DFT results

Calculations on Zn(OCN)2 (C2/m) with HSE06, on the structure from r2SCAN+rVV10 yield an ε∞ (HSE06) of 2.83.

With HSE06, on the structure from r2SCAN, we obtain for BeMoN2 (R3m) an ε∞ (HSE06) of 11.04.

Calculations on SrBe2N2 (I4/mcm) with HSE06, on the structure from r2SCAN yield an ε∞ (HSE06) of 4.49.

Calculations on CsCuS (Cmcm) with HSE06, on the structure from r2SCAN+rVV10 yield an ε∞ (HSE06) of 3.62.

Calculations on Sc2TcO5 (C2/m) with HSE06, on the structure from r2SCAN yield an ε∞ (HSE06) of 4.94.

Calculations on lithium aluminium oxide (I-42d) with HSE06, on the structure from HSE06 yield an ε∞ (HSE06) of 2.62.

With HSE06, on the structure from HSEsol, we obtain for wurtzite MgTe (P63mc) an ε∞ (HSE06) of 4.99.

Calculations on NaLaS2 (R-3m) with HSE06, on the structure from r2SCAN+rVV10 yield an ε∞ (HSE06) of 4.66.

With HSE06, on the structure from HSEsol, we obtain for ordered Sr0.25Ca0.75S (Cmmm) an ε∞ (HSE06) of 4.44.

Calculations on lithium boronitride (C2/m) with HSE06, on the structure from r2SCAN+rVV10 yield an ε∞ (HSE06) of 3.58.

Calculations on CsTlPdF6 (F-43m) with HSE06, on the structure from r2SCAN+rVV10 yield an ε∞ (HSE06) of 2.59.

Calculations on magnesium nitride chloride (P3m1) with HSE06, on the structure from r2SCAN yield an ε∞ (HSE06) of 4.03.